Calculations on BiFe₂InO₆ [R3, #146] with HSE yield a clamped-ion dielectric permittivity ε(∞) of 5.89, a refractive index of 2.43, a birefringence Δn of 0.135, a sub-gap reflectivity R of 0.173 and a high-frequency polarizability α_∞ of 17.6 Å³ per formula unit.
With r²SCAN, we obtain for Ga₂SiSe [I-42d, #122] a clamped-ion dielectric permittivity ε(∞) of 11.1, an ionic part of the relative permittivity of 3.20, a refractive index of 3.32, a birefringence Δn of 0.065, a sub-gap reflectivity R of 0.289 and a high-frequency polarizability α_∞ of 17.0 Å³ per formula unit.
With r²SCAN, we obtain for Cs₂TiGe₃O₉ [P6₃/m, #176] a clamped-ion dielectric permittivity ε(∞) of 3.48, an ionic part of the relative permittivity of 8.33, a refractive index of 1.87, a birefringence Δn of 0.100, a sub-gap reflectivity R of 0.091 and a high-frequency polarizability α_∞ of 25.4 Å³ per formula unit.
With HSE, we obtain for CsZnPO₄ [Pna2₁, #33] a clamped-ion dielectric permittivity ε(∞) of 2.52, a refractive index of 1.59, a birefringence Δn of 0.012, a sub-gap reflectivity R of 0.051 and a high-frequency polarizability α_∞ of 9.44 Å³ per formula unit.
Calculations on SrAgF₆ [P-1, #2] with HSE yield a clamped-ion dielectric permittivity ε(∞) of 3.73, a refractive index of 1.93, a birefringence Δn of 0.498, a sub-gap reflectivity R of 0.101 and a high-frequency polarizability α_∞ of 11.9 Å³ per formula unit.
With HSE, we obtain for Ca₂MnO₄ [Cmce, #64] a clamped-ion dielectric permittivity ε(∞) of 4.95, a refractive index of 2.23, a birefringence Δn of 0.057, a sub-gap reflectivity R of 0.144 and a high-frequency polarizability α_∞ of 10.9 Å³ per formula unit.
With r²SCAN, we obtain for AuInS [P2₁/c, #14] a clamped-ion dielectric permittivity ε(∞) of 12.4, an ionic part of the relative permittivity of 6.15, a refractive index of 3.52, a birefringence Δn of 1.186, a sub-gap reflectivity R of 0.311 and a high-frequency polarizability α_∞ of 13.1 Å³ per formula unit.
Calculations on BaCN₂ [R-3m, #166] with r²SCAN yield a clamped-ion dielectric permittivity ε(∞) of 3.10, an ionic part of the relative permittivity of 5.72, a refractive index of 1.76, a birefringence Δn of 0.386, a sub-gap reflectivity R of 0.076 and a high-frequency polarizability α_∞ of 8.04 Å³ per formula unit.
With r²SCAN, we obtain for Ba3AlF9 [Pnma] a clamped-ion dielectric permittivity ε(∞) of 2.28, a refractive index of 1.51, a birefringence Δn of 0.015, a sub-gap reflectivity R of 0.041, a high-frequency polarizability α_∞ of 14.8 Å³ per formula unit and a highest infrared-active longitudinal optical mode frequency of 658 cm-1.
With GGA-PBEsol, we obtain for Gd₃ScO₆ [R-3, #148] a clamped-ion dielectric permittivity ε(∞) of 4.55, an ionic part of the relative permittivity of 10.8, a refractive index of 2.13, a birefringence Δn of 0.036, a sub-gap reflectivity R of 0.131 and a high-frequency polarizability α_∞ of 18.6 Å³ per formula unit.
Calculations on MnTi₂O₅ [Cmcm, #63] with HSE yield a clamped-ion dielectric permittivity ε(∞) of 4.81, a refractive index of 2.19, a birefringence Δn of 0.114, a sub-gap reflectivity R of 0.140 and a high-frequency polarizability α_∞ of 12.7 Å³ per formula unit.
Calculations on thortveitite-type Mn₂P₂O₇ with HSE yield a clamped-ion dielectric permittivity ε(∞) of 2.90, a refractive index of 1.70, a birefringence Δn of 0.026, a sub-gap reflectivity R of 0.068 and a high-frequency polarizability α_∞ of 11.7 Å³ per formula unit. In experiments on it, the refractive index is 1.695 (at 589 nm).